Calculated properties

Formula, Symmetry, System, Functional, Remark, Result
C3 Ge3 Si4 Sn2, P3m1, "substitutional indium on the tin site (InSn) (4-fold site), 1/6 substitution", r2SCAN meta-GGA, -, calculated energy gap between occupied and unoccupied states 0.000 eV
ordered W₀.₇₅Mo₀.₂₅Se₂, P-6m2, "substitutional iodine on the selenium site (ISe) (site 2 of 4), 1/32 substitution", r2SCAN meta-GGA, -, calculated energy gap between occupied and unoccupied states 0.000 eV
ordered Sn₀.₃Ge₀.₄Si₀.₃, Cm, "substitutional aluminum on the silicon site (AlSi) (site 2 of 3), 1/9 substitution", DFT (PBEsol), -, calculated energy gap between occupied and unoccupied states 0.000 eV
C2 Co1 N2 S2, C2/m, -, DFT-LDA, -, calculated energy gap between occupied and unoccupied states 0.000 eV
C2 I1 Y3, P-3m1, "neutral iodine vacancy (VI), 24-atom simulation cell", DFT (PBE), -, calculated energy gap between occupied and unoccupied states 0.000 eV
C2 Si1, P3m1, "substitutional gallium on the carbon site (GaC) (site 4 of 4), 25% Ga doping", DFT (PBEsol), -, calculated energy gap between occupied and unoccupied states 0.000 eV
ordered Hf₀.₅Ti₀.₅S₂, P-3m1, "substitutional tin on the titanium site (SnTi), 1/4 substitution", HSE06 hybrid DFT, -, calculated energy gap between occupied and unoccupied states 0.357 eV
wurtzite SiGe, P63mc, "neutral Ge vacancy, 36-atom cell", r2SCAN meta-GGA, -, calculated energy gap between occupied and unoccupied states 0.000 eV
ordered InSb₀.₂₅P₀.₇₅, P-43m, "neutral indium vacancy (VIn), 32-atom simulation cell", DFT (PBEsol), -, calculated energy gap between occupied and unoccupied states 0.000 eV
S1 Se1 Sn1, P-3m1, "substitutional phosphorus on the selenium site (PSe), -0.8% biaxial strain in the (0001) plane (indexed on the ordered cell), 1 in 8", HSE06 hybrid DFT, -, calculated energy gap between occupied and unoccupied states 0.000 eV
bismuth tellurochloride (BiTeCl), P6₃mc, "neutral chlorine vacancy (VCl), (0001) biaxial strain ε = +1.6% (indexed on the ordered crystal's axes), 24 atoms per cell", PBEsol+D3, -, calculated energy gap between occupied and unoccupied states 0.000 eV
AgFeMo₂O₈ (silver iron molybdenum oxide), P2, "neutral oxygen vacancy (VO) (site 1 of 4), 24-atom simulation cell", HSE06 hybrid DFT, not the ground state, calculated energy gap between occupied and unoccupied states 1.110 eV; net spin magnetic moment per cell 8 μB; maximum local spin moment 3.558 μB
C1 Ge2 Si2 Sn1, P3m1, "substitutional boron on the silicon site (BSi) (next to 1 C), 12.5% B-doped, at a (0001) biaxial strain of -2% (ordered structure's axes)", DFT (PBEsol), -, calculated energy gap between occupied and unoccupied states 0.000 eV
HfZrTi₂O₈ (hafnium zirconium titanium oxide), P2, "neutral titanium vacancy (VTi) (site 2 of 2), 24-atom simulation cell", DFT (PBEsol), -, calculated energy gap between occupied and unoccupied states 0.000 eV
ordered Ge₀.₇₅Si₀.₂₅, Cm, -, DFT-LDA, -, calculated energy gap between occupied and unoccupied states 0.000 eV
β-silver bismuth selenide, -, -, PBE+D3(BJ), -, calculated energy gap between occupied and unoccupied states 0.114 eV
ordered Sn₀.₅Si₀.₅O₂, C222₁, "substitutional nitrogen on the oxygen site (NO) (site 1 of 2), 1/16 substitution", HSE06 hybrid DFT, -, calculated energy gap between occupied and unoccupied states 3.128 eV; net spin magnetic moment per cell 1 μB; maximum local spin moment 0.603 μB
AgAlTe2, I-42d, "Ge substituting for Al, 1 in 10", PBE0, -, calculated energy gap between occupied and unoccupied states 1.103 eV; net spin magnetic moment per cell 1 μB; maximum local spin moment 0.112 μB
zirconium germanate (ZrGeO₄), P4/nbm, "substitutional indium on the germanium site (InGe), 1/4 substitution", PBEsol0, -, calculated energy gap between occupied and unoccupied states 0.000 eV; net spin magnetic moment per cell 1 μB; maximum local spin moment 0.137 μB
Se1 Te1 W1, P-6m2, "substitutional arsenic on the selenium site (AsSe), 1/8 substitution", rev-vdW-DF2, -, calculated energy gap between occupied and unoccupied states 0.000 eV
tellurantimony (antimony telluride), -, "substitutional bismuth on the tellurium site (BiTe) (3-fold site), 1/21 substitution", DFT-LDA, -, calculated energy gap between occupied and unoccupied states 0.000 eV
Nb6As5P, C2, "Ge substituting for As (site 1 of 3), 1 in 15", r2SCAN+rVV10, -, calculated energy gap between occupied and unoccupied states 0.000 eV
ordered Sn₀.₁₂₅Si₀.₈₇₅, P-43m, "substitutional indium on the silicon site (InSi) (next to 4 Si), 1/28 substitution", DFT (PBEsol), -, calculated energy gap between occupied and unoccupied states 0.000 eV
ordered Sn₀.₁₂₅Ge₀.₇₅Si₀.₁₂₅, P3m1, "neutral germanium-on-silicon antisite defect (GeSi), 32-atom simulation cell", GFN1-xTB (tight binding), -, calculated energy gap between occupied and unoccupied states 0.000 eV
C1 Ca3 Te1, Pm-3m, "substitutional arsenic on the tellurium site (AsTe), 12.5% As doping", revTPSS, -, calculated energy gap between occupied and unoccupied states 0.000 eV
O7 Sc1 Si2 Y1, C2, "substitutional antimony on the silicon site (SbSi), 1/6 substitution", PBE0, -, calculated energy gap between occupied and unoccupied states 2.733 eV; net spin magnetic moment per cell 1 μB; maximum local spin moment 0.224 μB
ordered Cd₀.₅Zn₀.₅Te, P-4m2, "neutral cadmium-on-tellurium antisite defect (CdTe), 32-atom simulation cell", revPBE, -, calculated energy gap between occupied and unoccupied states 0.438 eV
Cd2 Hg4 S3 Te3, P3m1, "substitutional gallium on the mercury site (GaHg) (site 4 of 4), 8.33% Ga doping", PBE+D3(BJ), -, calculated energy gap between occupied and unoccupied states 0.000 eV
zinc blende hafnium carbide, -, "neutral native carbon interstitial (Cᵢ), 32-atom simulation cell", DFT (PBEsol), -, calculated energy gap between occupied and unoccupied states 0.000 eV
In1 Sb1 Se1 Te2, R3m, "substitutional magnesium on the antimony site (MgSb), 14.3% Mg doping", rev-vdW-DF2, -, calculated energy gap between occupied and unoccupied states 0.000 eV
carbon (C), Fmmm, "substitutional boron (BC), 1/64 substitution", DFT-LDA, -, calculated energy gap between occupied and unoccupied states 0.000 eV
ordered HfS₀.₅Se₁.₅, P3m1, "substitutional phosphorus on the sulfur site (PS), 1/4 substitution", r2SCAN+D3(BJ), -, calculated energy gap between occupied and unoccupied states 0.000 eV